Co<sub>4</sub>WTi<sub>5</sub> (P4/mmm), (101) face, t<sub>film</sub> = 11.8 Å
functional: HISS
remark: doubtful: it includes the strain energy of another functional's geometry
surface energy σ: 2.90 J/m2

orthorhombic copper zinc silicon selenide, substitutional Nb impurity at the Si site (NbSi), 1/4 substitution
functional: DFT-r2SCAN
energy of substitution: -0.10 eV

In<sub>2</sub>GeSTe<sub>2</sub> (P3m1)
functional: DFT-r2SCAN
ΔH<sub>f</sub>: -0.27 eV/atom

Be<sub>2</sub>FrBO<sub>3</sub>F<sub>2</sub> (R32), substitutional N impurity at the O site (NO), 1/12 substitution
functional: DFT-PBEsol
total magnetization of the cell: 1 Bohr magnetons
maximum site-projected spin moment: 0.463 Bohr magnetons

Zn<sub>6</sub>S<sub>3</sub>Se<sub>2</sub>Te (Cm), neutral Te self-interstitial (Te<sub>i</sub>), 36-atom cell, μ<sub>i</sub> = μ<sub>i</sub>(pure element)
functional: DFT-r2SCAN
E<sub>f</sub>: 3.35 eV

Cd<sub>5</sub>MgTe<sub>6</sub> (R3), neutral Cd monovacancy (VCd) (site 3 of 3), 24 atoms/cell
functional: TM
remark: doubtful: the moment doesn't fit the electron count, so bands are partly filled on this k-mesh
theoretical largest spacing between adjacent energy levels near the Fermi level: 1.142 eV
theoretical energy gap between occupied and unoccupied states: 0.000 eV

TbZn3 (Pnma), (001) surface, 4.9 Å film
functional: DFT-PBEsol
net magnetization: 1.50 Bohr magnetons per atom

HgInPSe (R3m), (11-20) surface, 8.4 Å film
functional: r2SCAN+SOC
electron affinity χ: 4.31 eV

Cu<sub>6</sub>Ag (Immm), (010) face, t<sub>film</sub> = 8.7 Å
functional: vdW-DF-cx
remark: doubtful: it includes the strain energy of another functional's geometry
surface energy σ: 2.03 J/m2

PtCu2Al2 (P3m1), neutral Pt vacancy, 30-atom cell, from the pure elements
functional: DFT-PBEsol
E<sub>f</sub>: 2.96 eV

W<sub>3</sub>Ta<sub>13</sub> (Amm2), neutral W monovacancy (VW) (next to 7 Ta and 1 W), 32 atoms/cell
functional: DFT-r2SCAN
mean radial displacement of the defect's first coordination shell (positive outward): -0.094 Å
displacement d<sub>max</sub> of the most displaced host atom: 0.132 Å

Ga<sub>2</sub>TiMg (P4/mmm), substitutional Sn impurity at the Mg site (SnMg), 1/8 substitution
functional: r2SCAN+D3(BJ)-ATM
remark: doubtful: it includes the strain energy of another functional's geometry
energy of substitution: 0.96 eV